According to HSE06, Cl_O in amorphous Ga-Zn oxide (Ga:Zn = 1:1) (at an O site originally bonded to Ga at 1.83 Å, Ga at 1.84 Å, Zn at 1.98 Å) (remark: a learned potential made the glass; not checked against measurements; one site in one model; one of its charges may have a lower form; the ion has left its site, so it's more like an interstitial near a neutral vacancy; includes a lasting rearrangement of the glass) has a (+/−) level's depth below the conduction band minimum of 0.02 eV. At the DD-PBE0 level, H_i defect in amorphous In-Sn-Zn oxide, cation ratio In:Sn:Zn = 4:1:1 (150-atom sample no. 4) (remark: a learned potential made the glass; not checked against measurements) shows a charge transition level ε(+1/-1) below the CBM using the lowest-energy site of each charge state (-1 state restricted to the hydride) of -1.07 eV and a CTL (+1/-1) depth from the CBM, most stable site at each charge of -0.69 eV.